First-principles data

DFT (PBE) predicts that GeSiO4 (F-43m, cubic) (remark: doubtful) has a hole conductivity effective mass (directional harmonic mean) of 1.752 m₀.
DFT (PBEsol) gives tantalum(III) nitride (TaN) (P6_3/mmc, hexagonal) (-1.5% biaxial strain in the (0001) plane) a N(E) within ~0.2 eV of E_F of 0.220 states/eV per atom, an average electron speed at the Fermi level of 5.257 10⁵ m/s, an E(ε) − E(0) of 12.31 meV/atom and an average in-plane stress (tensile positive) of -12.62 GPa.